{"formula": "LaYNi3", "sg": "R-3m", "xc": "PBE", "largest atom-resolved magnetic moment [μB]": 0.21, "volume magnetization μ0M [T]": 0.00, "magnitude of the spin polarization at the Fermi level [%]": 0.0, "lowest energy among non-FM spin configurations, referenced to FM [meV per magnetic atom]": 0.0}
{"formula": "Cu3DyBa2O6", "sg": "P4/mmm", "xc": "r2SCAN", "remark": "4f moments left out", "largest atom-resolved magnetic moment [μB]": 0.49, "volume magnetization μ0M [T]": 0.00, "lowest energy among non-FM spin configurations, referenced to FM [meV per magnetic atom]": -62, "expt.": "ordered moment = 5.4 μB (powder, for Dy, neutron diffraction)"}